DFT results

Ba2LuTaO6 (Fm-3m), Mo incorporated on the Ta sublattice, substituted fraction x = 1/4 by r2SCAN => substitution energy 4.23 eV
U2Ni2In (P4/mbm), Al incorporated on the In sublattice, substituted fraction x = 1/6 by PBEsol => substitution energy -0.30 eV
Ti5Se4 (I4/m), Sc incorporated on the Ti sublattice (7-fold site), substituted fraction x = 1/15 by PBEsol => substitution energy -0.21 eV
Nb6CP2 (C2/m), Ta incorporated on the Nb sublattice (14-fold site), substituted fraction x = 1/18 by LDA (remark: doubtful: it includes the strain energy of another functional's geometry) => substitution energy 0.06 eV
Mo3Al2C (P4132), Cr substituting for Mo, 1 in 12 by HSE06 (remark: doubtful) => substitution energy 0.07 eV
Y8CGe3Te4 (R-3m), Sb substituting for Ge, 1 in 6 by SCAN+rVV10 (remark: doubtful: it includes the strain energy of another functional's geometry) => substitution energy -0.53 eV
ordered CaGa0.5Al0.5 (Cmcm), In incorporated on the Al sublattice, substituted fraction x = 1/8 by PET-OMat-S (machine-learned potential) => substitution energy -0.19 eV
Hf3Zr2C4N (R-3m), S incorporated on the N sublattice, substituted fraction x = 1/4 by PBEsol => substitution energy 1.66 eV
fluorite-type PtSn2, Ru incorporated on the Sn sublattice, substituted fraction x = 1/16 by optB88-vdW (remark: doubtful) => substitution energy 1.73 eV
Nb6Mo5Al (C2/m), Zr incorporated on the Nb sublattice (next to 2 Al, 6 Mo and 6 Nb), substituted fraction x = 1/12 by HSE06 => substitution energy 0.42 eV
Ca2Zn7In (C222), Cu substituting for Zn (site 3 of 5), 1 in 21 by PET-MAD-S 1.6 (machine-learned potential) => substitution energy 0.34 eV
CeCo4B4-type YRh4B4, S incorporated on the B sublattice, substituted fraction x = 1/16 by HSE06 => substitution energy 0.74 eV
YZrN2 (P4/mmm), In substituting for Y, 1 in 8 by PBEsol => substitution energy 4.59 eV
zinc-blende GaN (F-43m), W incorporated on the Ga sublattice, substituted fraction x = 1/16 by r2SCAN => substitution energy 4.40 eV
La6BiSe5 (C2/m), Te substituting for Se (site 1 of 3), 1 in 15 by LDA (remark: doubtful: it includes the strain energy of another functional's geometry) => substitution energy 1.01 eV
In3NPAs (Cm), O incorporated on the P sublattice (site 1 of 2), substituted fraction x = 1/6 by GAM (remark: doubtful: it includes the strain energy of another functional's geometry) => substitution energy -1.31 eV
Hf4SSe6Te (P3m1), O incorporated on the Se sublattice (site 6 of 6), substituted fraction x = 1/24 by SevenNet-l3i5 (machine-learned potential) (remark: doubtful: it includes the strain energy of another functional's geometry) => substitution energy -2.43 eV
ScTiAl6 (P4/mmm), Ga incorporated on the Al sublattice (next to 8 Al, 2 Sc and 2 Ti), substituted fraction x = 1/24 by PBEsol => substitution energy -0.08 eV
Ir2CuZn5 (I4/mmm), Rh incorporated on the Ir sublattice, substituted fraction x = 1/8 by HSE06 => substitution energy -0.76 eV
Cd4S3Se (R3m), Hg substituting for Cd (site 1 of 8), 1 in 24 by PBEsol => substitution energy 0.90 eV
LaY2Ni9 (C2/m), Co incorporated on the Ni sublattice (site 3 of 3), substituted fraction x = 1/27 by r2SCAN (remark: doubtful: the cells may be in different spin or electronic states, so their differences needn't come from the stated change) => substitution energy 0.25 eV
Nb2AlC MAX phase, Be incorporated on the Al sublattice, substituted fraction x = 1/8 by r2SCAN+SOC => substitution energy 1.37 eV
L21 TiCu2Al, Ru incorporated on the Ti sublattice, substituted fraction x = 1/8 by PBEsol => substitution energy 1.82 eV
MgInAlO4 (Cm), Si incorporated on the Al sublattice (4-fold site), substituted fraction x = 1/4 by PBEsol+D3(BJ) (remark: doubtful: it includes the strain energy of another functional's geometry) => substitution energy 2.24 eV
Ag3NO3Se (R3c), P incorporated on the Se sublattice, substituted fraction x = 1/4 by PBEsol => substitution energy -5.03 eV
ordered PdGe0.5Si0.5 (P4mm), Ag incorporated on the Pd sublattice (10-fold site), substituted fraction x = 1/16 by HSE06 => substitution energy 2.26 eV
V6FeIr (Pm-3), Mn substituting for Fe, 1 in 4 by PET-OMat-S (machine-learned potential) => substitution energy 0.02 eV
LaLu2TaO7 (Cmcm), Ti incorporated on the Ta sublattice, substituted fraction x = 1/4 by PBEsol => substitution energy 1.93 eV
Ba4PdZn3 (Pmm2), Hg incorporated on the Zn sublattice (site 3 of 3), substituted fraction x = 1/12 by PET-OMat-S (machine-learned potential) => substitution energy -0.57 eV
La3InO6 (Cmc21), S incorporated on the O sublattice (site 4 of 4), substituted fraction x = 1/24 by r2SCAN => substitution energy 2.44 eV
Pt4Ni2GeSi2 (Pm), Sb incorporated on the Si sublattice (site 2 of 2), substituted fraction x = 1/8 by r2SCAN => substitution energy 1.91 eV
CoNi3Cu2Al6 (Amm2), Ga incorporated on the Al sublattice (next to 6 Al, 2 Cu and 6 Ni), substituted fraction x = 1/12 by r2SCAN+rVV10+SOC (remark: doubtful: it includes the strain energy of another functional's geometry) => substitution energy 0.55 eV